Computed values

r²SCAN+rVV10 run on CsZnNpS3 (Cmcm) finished: calculated energy band gap = 0.79 eV
HSE06 run on hexagonal gold niobium sulfide AuNbS2 (P-6m2, no. 187) finished: calculated energy band gap = 0.10 eV
HSE06 run on Dy2Hf2Mo7O28 (C2/c) (remark: 4f levels left out) finished: calculated energy band gap = 4.68 eV
HSE06 run on orthorhombic gallium bismide (Cmcm, no. 63) finished: calculated energy band gap = 0.00 eV
HSE06 run on CsBaYCl6 (P-31c) finished: calculated energy band gap = 6.84 eV
r²SCAN+rVV10 run on monoclinic cesium praseodymium holmium selenide Cs3Pr2HoSe6 (C2/m, no. 12) (remark: 4f levels left out) finished: calculated energy band gap = 2.09 eV
r2SCAN run on orthorhombic BiAl2SbO8 (Cmmm, no. 65) finished: calculated energy band gap = 1.11 eV
HSE06 run on Na3La2ScSe6 (C2/m) finished: calculated energy band gap = 2.68 eV